Within DFT-r2SCAN, indium orthoborate (InBO3) (space group P6322) is found to have an E_form of -2.24 eV/atom.
Within DFT-r2SCAN, YAg3 (space group I4/mmm) is found to have a volume of 20.1 Å³ per atom.